Computed values

rev-vdW-DF2 gives solid La2(C4H14NSi2)6 (C4H14NSi2 has SMILES C[SiH](C)[N-][SiH](C)C) (molecular crystal, space group P-1, 2 formula units per primitive cell) a lowest Γ-point optical phonon wavenumber of 13 cm⁻¹.
r2SCAN molecular dynamics gives the recoil ejection of F from the surface of fluorinated bixbyite-type In2O3(111) with a bridging F density of 3.4 nm⁻² (kick along the outward normal to the F atom, which has 3 F-In bonds to the surface and lies 0.32 Å below the highest atom, 1.78 nm² cell at 0 K, one trajectory after a recoil of 6.236 eV) a normal translational energy E_n of F at time 6.89 fs of 5.54 eV, a normal translational energy E_n of F at time 14.51 fs of 4.15 eV, a normal translational energy E_n of F at time 21.87 fs of 3.02 eV, a normal translational energy E_n of F at time 32.48 fs of 1.98 eV, a normal translational energy E_n of F at time 45.39 fs of 1.40 eV and a normal translational energy E_n of F at time 57.8 fs of 1.12 eV.
rev-vdW-DF2//r2SCAN+rVV10 gives the reaction O-H* + O-Ti(OtBu)3* → (O)2Ti(OtBu)2* + tBuOH (later ligand exchange; following O-H* + Ti(OtBu)4 → O-Ti(OtBu)3* + tBuOH; the grafted Ti is bonded to one O and one OH of the surface) on anatase TiO2(001) with a terminal hydroxyl coverage of 4.7 OH/nm² (1.28 nm² cell) (remark: not checked against measurements) a ΔE_rxn (separated products) of 1.42 eV, a reaction energy to separated products at the most favourable site found of 0.55 eV, a ΔE(ads. products), pre-desorption reaction energy of 0.18 eV and an energy needed to release the adsorbed product into the gas phase of 1.23 eV.
ωB97M-V without VV10//ωB97X-D3(BJ) gives gaseous CrCpF (name: (cyclopentadienyl)fluorochromium) (remark: not checked against measurements) a static electronic polarizability (α_xx + α_yy + α_zz)/3 of 11.6 Å^3.
RPBE on r2SCAN+rVV10 geometries gives Re adatom on freestanding h-BN (monolayer) with a four-atom pore, made by removing one N and its three neighbours, with each of the 6 rim atoms capped by a single H (remark: the same calculation in r2SCAN+rVV10 missed its lab check) a transition-state energy for penetration relative to the free atom of 1.72 eV and an energy at the through-sheet saddle point with respect to an adatom on the defect-free sheet of 1.55 eV.
rev-vdW-DF2 predicts that an ordered monolayer of the alkyne C8H6 (R-C≡CH → RCC* + ½ H2, R = phenyl) on clean Al(111) (remark: not checked against measurements; a thicker slab binds a little more weakly; a small difference, which magnifies errors) has an incremental reaction energy per added molecule (3.63 → 4.15 nm⁻², negative if exothermic) of -2.0 eV and an incremental reaction energy per added molecule (4.15 → 4.84 nm⁻², negative if exothermic) of -0.2 eV.
rev-vdW-DF2 predicts that CH3CH(CH3)OH* → CH3CH(CH3)O* + H*, Ir(111), 2.5 Me-amd nm⁻² precoverage (1.61 nm² cell, Me-amd: N,N'-dimethylacetamidinate) (remark: this method missed its lab check on clean surfaces' barriers) has an intrinsic activation energy of the surface step, from the adsorbed reactant of 0.69 eV.
harmonic transition-state theory on optB88-vdW//rev-vdW-DF2 gives the elementary step SiH2I2* → SiHI2* + H* on the Si termination of CoSi2(111) at 5.4 nm⁻² Co precoverage (1.12 nm² cell) (remark: the same calculation in rev-vdW-DF2 missed its lab check on clean surfaces' barriers; no saddle was found on the path) a log10 of the site-normalized backward rate constant in s⁻¹ at unit coverages, 300 °C of 8.9 and a log10 of the reaction probability per incident gas molecule at 300 °C of 0.0.